DFT results

When CdAt₂ (space group R3̄m) (pressurized to 2 GPa) is calculated with optB88-vdW (remark: without LO-TO splitting), the highest zone-center phonon is 126 cm-1.
When ZrHf2Mo (space group P4/mmm) is calculated with GGA-PBEsol, the volume is 19.8 Å³/atom.